{"formula": "Rh", "sg": "Fm-3m, No. 225", "case": "N in an interstitial site at the coherent twin boundary with (111) twin plane", "xc": "DFT-r2SCAN", "remark": "not checked against measurements", "segregation energy (on the lowest site in the fault, negative if bound) [eV]": 0.026, "segregation energy (on the lowest site near the fault, negative if bound) [eV]": 0.018}
{"formula": "gaseous MoH", "case": "name: molybdenum monohydride", "xc": "B2GP-PLYP-D3(BJ)//ωB97X-D3(BJ)", "remark": "not checked against measurements; spin-contaminated", "vertical electron affinity [eV]": 0.40}
{"formula": "benzotriazole adsorbed on bare Ir(111)", "case": "not dissociated, surface concentration 0.98E14 cm-2", "xc": "vdW-DF2", "shortest bond from adsorbate C to surface Ir [Å]": 2.28}
{"formula": "isolated F⁰–Ne⁰ atom pair", "case": "lowest state identified, atoms colliding head-on, vs. initial relative kinetic energy", "xc": "scalar-relativistic ωB97M-V", "remark": "not checked against measurements", "distance of closest approach (at 1000 eV) [Å]": 0.2948, "distance of closest approach (at 3000 eV) [Å]": 0.166}
{"formula": "beta-Ga₂O₃", "case": "carbon substituting for oxygen, 3-coordinate O site, mean O–Ga bond length 1.87 Å, spin-only moments 1 μB (charge +1) and 0 μB (charge 0)", "xc": "HISS", "remark": "one charge is never the lowest (negative U); such values missed their lab check", "vertical emission energy if radiative (electron capture at charge +1) [eV]": 1.15, "vertical photoionization energy (electron release from charge 0) [eV]": 4.28}
{"formula": "pre-reaction complex of the gas-phase protolysis ScCl₃ + HN(CH₃)₂ → Sc(N(CH₃)₂)Cl₂ + HCl", "case": "multiplicity: singlet", "xc": "PBE0-D3(BJ)//ωB97X-D3(BJ)", "remark": "not checked against measurements", "enthalpy at 298 K relative to the separated reactants [kJ/mol]": -173.7}
{"formula": "(110)-oriented ZnF₂ surface", "case": "reaction Zn* + 2 F* + HNMe2(g) → Zn vacancy + ZnF(NMe2)(g) + HF(g) at a top Zn atom (originally bonded to 5 F), 1.65 nm^2 surface supercell", "xc": "ωB97M-V//r2SCAN+rVV10", "remark": "r2SCAN+rVV10 missed its lab check on which materials etch", "overall reaction energy per atom removed [eV]": 4.44}
{"formula": "amorphous In-Ga-Zn oxide (In:Ga:Zn = 1:1:2)", "case": "In atom (with a share of the trapped electrons; neighbours O at 2.10, 2.10, 2.12 and 2.13 Å; nearest metal In at 2.93 Å; 2.44 Å from the defect) at an O vacancy (charge 0; the missing O was bonded to 2 In and 1 Ga; nearest metals In at 2.0 Å, In at 2.4 Å, Ga at 2.6 Å, Zn at 3.1 Å and In at 3.8 Å)", "xc": "LAK ΔSCF on r2SCAN geometries", "remark": "not checked against measurements; a learned potential made the glass", "core-level In 3d binding-energy shift (relative to its element's mean in the defect-free film) [eV]": -0.82}